Simulation summary

We ran GAM on a vanadium-on-silicon substitution in scheelite-type ZrSiO4 (substituted fraction x = 1/4) (remark: doubtful: it includes the strain energy of another functional's geometry) and found that its substitution energy is 2.0 eV.
We ran HSE06 on Na_Sb in permingeatite (Cu3SbSe4) (substituted fraction x = 1/4) (remark: doubtful: this method may have relaxed the cell to another structure than the given one) and found that its substitution energy is 0.9 eV.
We ran r2SCAN on Rh_P in Ag3PS4 (Pmn2_1, No. 31) (substituted fraction x = 1/4) and found that its substitution energy is 1.6 eV.
We ran MACE-MPA-0 (machine-learned potential) on Ta substituting for Hf in HfMn2Ga5 (C2/m) (1 in 4) and found that its substitution energy is 1.0 eV.
When Sc_Hf in HfTa5C6 (P-3m1, No. 164) (substituted fraction x = 1/4) is calculated with PBEsol, the substitution energy is 0.2 eV.
We ran r2SCAN+SOC on Y_Pt in Cu3Au-type TiPt3 (substituted fraction x = 1/24) and found that its substitution energy is 1.2 eV.
We ran PET-OMat-S (machine-learned potential) on Li_Mg (site 1 of 2) in Mg2ZrFeRh4 (P4/mmm, No. 123) (substituted fraction x = 1/8) and found that its substitution energy is 0.6 eV.
We ran r2SCAN+SOC on Ta substituting for Hf in AlB2-type HfB2 (P6/mmm) (1 in 8) and found that its substitution energy is 1.1 eV.
When Te_Se (4-fold site) in La2Se3 (P2_1/m, No. 11) (substituted fraction x = 1/24) is calculated with HSE06, the substitution energy is 0.9 eV.
When Br_O in α-AgGaO2 (R-3m, No. 166) (substituted fraction x = 1/14) is calculated with PBEsol+D3(BJ) (remark: doubtful: it includes the strain energy of another functional's geometry), the substitution energy is 3.8 eV.
When Nb_Zr in ZrAu2Al (Fm-3m, No. 225) (substituted fraction x = 1/8) is calculated with HSE06, the substitution energy is 2.0 eV.
When Mn_Fe in Fe-langasite Sr3Fe3Si2SbO14 (substituted fraction x = 1/6) is calculated with r2SCAN (remark: not the ground state; doubtful: two programs disagree under PBEsol), the substitution energy is -0.8 eV.